Computed values

| Compound | Symmetry | Method | Remark | Result |
|---|---|---|---|---|
| hexagonal Al$_{6}$Cu$_{4}$Ca | P-6m2, no. 187 | DFT (r2SCAN) | metallic, and in good metals electrons carry most of the heat | B/G 1.96; speed of sound (longitudinal) 6.15 km/s; v$_{t}$ 3.39 km/s; average sound velocity 3.77 km/s; T$_{Debye}$ 450 K; minimum lattice thermal conductivity κ$_{min}$ 1.2 W m⁻¹ K⁻¹ |
| monoclinic NiCu$_{2}$O$_{4}$ | C2/c, no. 15 | r2SCAN+U | - | first-order pressure coefficient of the electronic gap -0.1 meV/GPa; computed band gap volume deformation potential 0.01 eV; computed slope of the minimum direct gap vs. ln(V/V$_{0}$) 0.06 eV; d ln M/d ln V 0.08; K 146 GPa |
| Ca3Al2P4 | C2/c | DFT (r2SCAN) | - | K$_{0}$ 62 GPa |
| orthorhombic Ir$_{2}$Si | Pnma, no. 62 | DFT (r2SCAN) | - | L* value 78; colour parameter a* 0.00; color parameter b* 3; C* 3 |
| monoclinic Rh$_{2}$Ca$_{2}$Sb | C2/c, no. 15 | DFT (r2SCAN) | - | total DOS at the Fermi energy calculated with SOC 0.26 per eV per atom |
| SrSi23 | Pm-3n | DFT (r2SCAN) | - | second-order elastic constant C$_{11}$ 146 GPa; second-order elastic constant C$_{12}$ 51.6 GPa; second-order elastic constant C$_{44}$ 59.4 GPa |
| orthorhombic Pt$_{3}$Ru$_{3}$V$_{2}$ | Pmmm, no. 47 | DFT (r2SCAN) | - | formation energy from the elements -0.39 eV per atom |
| tetragonal Pt$_{2}$MnTa | I4/mmm, no. 139 | DFT (r2SCAN) | - | volume per atom 15.2 Å³/atom |
| La2PdAu3 | Pmm2 | DFT (r2SCAN) | elastically unstable | second-order elastic constant C$_{44}$ 3.8 GPa; second-order elastic constant C$_{55}$ -0.7 GPa; second-order elastic constant C$_{66}$ 27.9 GPa |
| triclinic Tl$_{2}$Cu$_{3}$Se$_{6}$O$_{18}$ | P-1, no. 2 | DFT (r2SCAN) | - | energy above hull (E$_{hull}$) 0.0 meV/atom; cohesive energy per atom 3.64 eV per atom; theoretical density 5.38 g/cm3; E$_{form}$ (SOC) -0.801 eV per atom |
| Cs4CaPb3F12 | Im-3m | r2SCAN shifted to the HSE06 gap | - | refractive index in the long-wavelength limit 1.65; ε$_{∞}$ 2.71; index of refraction n for 589 nm light 1.67; Abbe no. 32; direct-transition absorption onset at α = 1 × 10⁴ cm⁻¹ 4.58 eV; computed offset of the absorption onset above the band gap 0.01 eV |
| rhombohedral Eu$_{2}$SBr$_{2}$ | R-3m, no. 166 | r2SCAN+rVV10 | - | volume per atom 30.6 Å³/atom |
| orthorhombic Mo$_{3}$Ti$_{5}$ | Pmm2, no. 25 | DFT (r2SCAN) | - | reflectivity (450 nm) 53 %; reflectivity (550 nm) 56 %; reflectivity (633 nm) 58 %; reflectivity (650 nm) 58 % |
| hexagonal Ag$_{4}$Mg$_{6}$Y | P-6m2, no. 187 | DFT (r2SCAN) | - | second-order elastic constant C$_{11}$ 75.7 GPa; second-order elastic constant C$_{12}$ 48.2 GPa; second-order elastic constant C$_{13}$ 52.7 GPa; second-order elastic constant C$_{33}$ 72.8 GPa; second-order elastic constant C$_{44}$ 30.0 GPa |
| monoclinic Fe$_{2}$Ag$_{5}$F$_{12}$ | C2/m, no. 12 | r2SCAN+U | - | second-order elastic constant C$_{46}$ 3.9 GPa |
| orthorhombic AlScTe$_{3}$ | Ama2, no. 40 | r2SCAN+rVV10 | - | unsigned quadrupole coupling constant (QCC) of Al 2.39 MHz; highest ν$_{NQR}$(Al) 0.686 MHz |